Computed values

## rhombohedral BaPd$_2$Ge (R$\bar{3}$m)
DFT-LDA results
calculated energy band gap: 0.0 eV